formula & space group & case & method & remark & work function [eV] & expt. \\
\hline
SrPdIn & Pnma & (001) surface, 4.2 Å film & HSE06 & - & 2.56 & - \\
MoRu2 & C2/m & (110) surface, 10.5 Å film & PBEsol & - & 4.23 & - \\
TiBi & P4/nmm & sheet, 3 layers & r2SCAN+D3(BJ) & - & 4.36 & - \\
ZrPdAg & #107 & (110) surface, 12.3 Å slab & LDA & - & 4.54 & - \\
TmZnSn$_2$ & #129 & (100) surface, 4.4 Å slab & PBEsol & - & 3.61 & - \\
Sc$_4$HfNi$_5$ & #123 & (101) surface, 9.2 Å slab & HSE06 & - & 3.68 & - \\
Mg$_3$PdAl$_3$Ge$_2$ & #189 & (10$\bar{1}$0) surface, 5.8 Å slab & LDA & - & 4.34 & - \\
Cu2P & Fm-3m & (111) surface, 9.4 Å film & PBEsol & - & 4.63 & - \\
Ti$_3$TaMn$_2$ & - & film with its surfaces parallel to the (101) planes, ca. 11 Å thick, in the ordered crystal's own setting, outermost Mn sites occupied by Cu & PBEsol & - & 3.99 & - \\
V$_2$Rh$_3$ & #71 & (001) surface, 20.6 Å slab & PBEsol & - & 4.39 & - \\
Cu3Au-type Ni$_3$In & - & (311) surface, 4.4 Å slab & HSE06 & doubtful & 4.25 & - \\
La$_2$Ni$_2$Zn & #71 & (100) surface, 6.5 Å slab & HSE12s+SOC & - & 2.73 & - \\
Y4PdCu2Zn & R-3m & (11-20) surface, 12.2 Å film & PBEsol & - & 3.34 & - \\
Y$_4$CuIn & #11 & (110) surface, 8.3 Å slab & HISS & doubtful: the cells may differ in a second way, such as a distortion that only some of them made, so their differences needn't come from the stated change & 3.31 & - \\
VTaO$_4$ & #14 & (010) surface, 9.4 Å slab & GAM & - & 5.30 & - \\
Ag$_4$SnSe$_5$ & #87 & (001) surface, 10.9 Å slab & PBEsol & - & 4.77 & - \\
Nb$_5$Ir$_4$Pd & #123 & (110) surface, 4.0 Å slab & r²SCAN & - & 4.18 & - \\
Nb$_5$Se$_4$ & #87 & (110) surface, 20.9 Å slab & r2SCAN+SOC & - & 3.74 & - \\
VCrFe$_2$ & #216 & (110) surface, 4.0 Å slab & SOGGA & - & 4.72 & - \\
W & #223 & (110) surface, 4.4 Å slab & HSE03 & - & 4.59 & W (Im-3m): work function = 5.22 eV (single crystal, (110) face, field emission) \\
Ca$_4$Au$_2$Ge & #166 & (10$\bar{1}$1) surface, 8.6 Å slab & r2SCAN+rVV10 & - & 2.72 & - \\
YCuSb$_2$ & #129 & (100) surface, 10.6 Å slab & HSE06 & - & 4.40 & - \\
Ta$_3$V$_3$Rh$_2$ & #155 & (10$\bar{1}$0) surface, 10.0 Å slab & r2SCAN+SOC & - & 4.11 & - \\
Fe$_4$Pd$_4$Ni$_5$ & - & film with its surfaces parallel to the (100) planes, ca. 9 Å thick, in the ordered crystal's own setting, outermost Fe sites occupied by Pt & r²SCAN & - & 4.96 & - \\